Sc2RhPd in P4/mmm
functional: PBEsol
heat of formation: -0.94 eV per atom

Nb2PtPd9 in P4/mmm, Au substitutional on Pd (site 3 of 4), on 1 of 18 sublattice sites
functional: MS0
remark: doubtful: it includes the strain energy of another functional's geometry
substitutional energy: 0.63 eV

Sc2RuNi(110) surface in P4/mmm, d_slab = 11.2 Å
functional: PET-OMat-S (machine-learned potential)
surface energy γ: 1.60 J/m²

α-potassium octahydrotriborate, C substitutional on B (4-fold site), on 1 of 12 sublattice sites
functional: PBEsol
substitutional energy: 1.48 eV